Simulation summary

The La<sub>Hf</sub>–Sc<sub>Hf</sub> complex in monoclinic HfO<sub>2</sub> [P2<sub>1</sub>/c, monoclinic] (charge -1, spin 1/2, about C1 symmetry, nucleus: Hf with 7 O at 2.02 to 2.30 Å, 3.82 Å from the atom with the most spin) was studied in r2SCAN on HSE06 geometries (remark: this charge is never the stable one; the isotropic part lacks core polarization), where its isotropic ¹⁷⁷Hf hyperfine coupling a equals -1.16 MHz and its axial ¹⁷⁷Hf hyperfine coupling b (A∥ = a + 2b) equals 2.07 MHz.